[r2SCAN on HSE06 geometries] cubic boron nitride, antisite B on the N sublattice (B_N), charge -1, spin 1/2, about C3v symmetry, nucleus: B with 3 N at 1.57 to 1.59 Å and 1 B at 1.60 Å, 1.6 Å from the atom with the most spin, mean of 3 alike: quadrupole coupling eQVzz/h of ¹¹B = -2.71 MHz, net spin on the atom (in its Voronoi cell) = 0.022 electrons